chlorine-passivated Si(100)-2×1 surface with a single Cl on every dimer atom, F atom (bonded to Si of the surface; 2.0 Å below the adsorbate-free surface's top heavy atom) of reacted SF4 (split into F2S (with no bond to the surface) and 2 × F (on Si)), surface coverage 0.85 nm⁻²; PBEsol ΔSCF on r2SCAN+rVV10 geometries (remark: not checked against measurements; other products may be lower); core-level F 1s binding-energy shift (relative to F bonded to S in gaseous SF4, a mean over 4 such atoms): -2.88 eV
AlN(10-10) with one OH on each surface Al atom and one H on each surface N atom, F atom (in F6W; bonded to W; one of 4 alike) of reacted WF6 (turned into F6OW (with O from the slab, on Al)), surface coverage 1.08 nm⁻²; r2SCAN ΔSCF on r2SCAN+rVV10 geometries (remark: not checked against measurements; the surface is metastable, as it has a lower form; other products may be lower); core-level F 1s binding-energy shift (relative to F bonded to W in gaseous WF6): -2.97 eV; initial-state part of the F 1s shift (relative to F bonded to W in gaseous WF6): -1.92 eV; final-state (screening) part of the F 1s shift (relative to F bonded to W in gaseous WF6): -1.05 eV
(101)-oriented α-cristobalite SiO2 with 4.9 × 10¹⁴ surface Si-CH3 groups/cm², F atom (bonded to C of the surface) of reacted ClF3 (split into ClF (with no bond to the surface), CH3F (with CH3 from the slab, with no bond to the surface) and F (on Si)), surface coverage 0.61 nm⁻²; r2SCAN ΔSCF on r2SCAN+rVV10 geometries (remark: not checked against measurements; other products may be lower); core-level F 1s binding-energy shift (relative to F bonded to Cl in gaseous ClF3, a mean over 3 such atoms): -1.72 eV; initial-state part of the F 1s shift (relative to F bonded to Cl in gaseous ClF3, a mean over 3 such atoms): -2.03 eV; final-state (screening) part of the F 1s shift (relative to F bonded to Cl in gaseous ClF3, a mean over 3 such atoms): 0.31 eV
bare (0001) surface of α-Al2O3, F atom (bonded to Al of the surface) of reacted SF4 (split into F3S (on O) and F (on Al)), surface coverage 0.73 nm⁻²; PBEsol ΔSCF on r2SCAN+rVV10 geometries (remark: not checked against measurements; other products may be lower); core-level F 1s binding-energy shift (relative to F bonded to S in gaseous SF4, a mean over 4 such atoms): -4.35 eV